Simulation summary

Nitrogen at the oxygen position (N_{O}) in HfSiO4 (I41/amd) (charge -1, Cs symmetry, local vibrational mode: the 2nd highest of 2, in a phonon gap) was studied in DFT-r2SCAN (remark: its lab check passed, but had no case like this; may lie within the host's longitudinal optical band), where its mode frequency (harmonic) equals 702 cm⁻¹.

Within ωB97M(2)//PBE0-D3(BJ), gaseous Fe(dmae)2 (dmae: 2-dimethylaminoethoxo) (remark: a ground state's spin is unsure) is found to have a ΔET–Q (E_triplet − E_quintet) of -18.4 kJ/mol and an energy of the broken-symmetry singlet relative to the quintet of 26.6 kJ/mol.

the gas-phase dissociation Fe(CO)2⁻ → Fe(CO)⁻ + CO was studied in ωB97M-V//ωB97X-D3(BJ) (remark: not checked against measurements; the double hybrid and the other functionals disagree; a ground state's spin is unsure; spin-contaminated), where its E_diss at 0 K equals 1.35 eV.

amorphous InGaZnO4 of low density (5.24 g/cm³) was studied in DFT-r2SCAN (remark: a learned potential made the glass), where its fraction of In atoms with coordination number 4 equals 8 %, its fraction of In atoms with coordination number 5 equals 66 %, its fraction of In atoms with coordination number 6 equals 26 % and its fraction of In atoms with coordination number 7 equals 1 %.

1,3-dimethylimidazol-2-ylidene adsorbed on clean TiN(100) surface (lateral cell area: 1.16 nm²) was studied in r2SCAN+rVV10 (remark: not checked against measurements), where its molecular E_ads, negative for exothermic adsorption equals -1.58 eV.

Within DFT-r2SCAN, wurtzite GaN with Sc on 25% of the cation sites, with the dopants filling whole columns along c (stress-free, Ga36Sc12N48 cell, single domain) (remark: not checked against measurements) is found to have a piezoelectric stress constant e33 of 1.32 C/m2, a piezoelectric stress constant e31 of -0.46 C/m2, a piezoelectric stress constant e15 of -0.26 C/m2 and an e31,f of -0.99 C/m2.

Within DFT-r2SCAN, polar orthorhombic (Pca21) ZrO2 with Sc on 6.25% of the cation sites and compensating vacancies on 1.56% of the O sites (uniform cation-plane-crossing switching path through Pbcm (oxygen crosses), (001) film, ε_biax = -1%, one quasirandom Zr30Sc2O63 cell) (remark: not checked against measurements) is found to have a ferroelectric switching barrier of 140.8 meV per formula unit, an end-point energy difference of the switching path (final minus initial) at fixed dopant arrangement of 1.5 meV per formula unit and a Ps = ΔP/2 along the c axis of 66.6 μC/cm².

wurtzite Al0.83Sc0.17N with Ga on 16.7% of the cation sites (stress-free, one quasi-random Al32Sc8Ga8N48 cell) was studied in r2SCAN+rVV10, where its ε11^S (static, ⊥ c) equals 8.92 and its c-axis static dielectric constant, strain-clamped equals 11.01.

Ni on Zn's site in ZnTe (F-43m) was studied in DFT-HSE06 (remark: this method missed its lab check on levels), where its E_ZPL (electron capture, initial charge 0) equals 1.33 eV, its relaxation energy for electron capture in charge state 0 equals 0.17 eV, its mean phonon energy of the q → q − 1 electron-capture transition with q = 0 equals 19 meV, its lower limit on the Huang–Rhys factor for electron capture by a center of charge 0 equals 9.1, its classical electron capture barrier for charge state 0 equals 1.99 eV and its PL band maximum ħω_max for radiative capture of a CBM electron in charge state 0 equals 1.16 eV.

polar orthorhombic (Pca21) Hf0.5Zr0.5O2 with Gd on 6.25% of the cation sites and compensating vacancies on 1.56% of the O sites (uniform cation-plane-crossing switching path through Pbcm (oxygen crosses), (111) film, ε_biax = +2%, one quasirandom Hf15Zr15Gd2O63 cell) was studied in HSE06 on r2SCAN+rVV10 geometries (remark: not checked against measurements), where its ferroelectric switching barrier equals 182.3 meV per formula unit.

Within transition-state theory on RPBE//r2SCAN+rVV10, the reaction As (adatom) + Si (top layer) → As (top layer) + Si (adatom) (an adatom's exchange into the top layer) on clean Si0.75Ge0.25(001)-(2×1), coherently strained to the Si lattice constant (−1.0%) (2.36 nm² slab cell) (remark: not checked against measurements; a bare dimer is flat rather than buckled in some state; one random arrangement of the alloy) is found to have a log10 of the rate coefficient for crossing the barrier, in s⁻¹, at 400 °C of 3.9, a log10 of the rate coefficient for crossing the barrier, in s⁻¹, at 600 °C of 6.0, a log10 of the rate coefficient for crossing the barrier, in s⁻¹, at 800 °C of 7.4 and a log10 of the rate coefficient for crossing the barrier, in s⁻¹, at 1000 °C of 8.3.

Within optB88-vdW//r2SCAN+rVV10, the reaction SiMe3(NMe2) → C5H14NSi* + H* (by C-H scission; SiMe3(NMe2) = (dimethylamino)trimethylsilane) on bare NiSi(010), in the setting Pnma, whose b is the shortest axis (1.13 nm² cell) (remark: not checked against measurements; the slab has a lower form) is found to have an E(adsorbed products) − E(separated reactants), with the surface annealed of -0.81 eV.